First-principles data

Crystal & Space group & Case & Functional & Remark & Total magnetization of the cell [μ_B] & Largest single-site spin moment (m$_{max}$) [μ_B] \\
\hline
Ag2 Bi1 O3 & Pc & point defect $\mathrm{V_{Bi}}$ (q = 0) (site 2 of 2), 24 atoms per supercell & DFT-PBEsol & doubtful: the moment doesn't fit the electron count, so bands are partly filled on this k-mesh & 0.528 & 0.101 \\
Cs2FeCdC6N6 & Fm-3m & neutral N vacancy, 32-atom cell & RPBE & - & 1 & 0.795 \\